First-principles data

Calculations on the reaction HfCl4 → HfCl3* + Cl* at a full inhibitor layer of aniline (bound by aniline + OH* → C6H6N* + H2O; 4.2 per nm²), less one molecule per cell, on Cu<sub>2</sub>O(100) with 5.6 bridging OH per 100 Å² (model for the native oxide on copper) (slab cell with a surface area of 1.43 nm²) with optB88-vdW//r2SCAN+rVV10 (remark: not checked against measurements) yield a reaction energy (from the separated reactants to the adsorbed products) of -1.81 eV.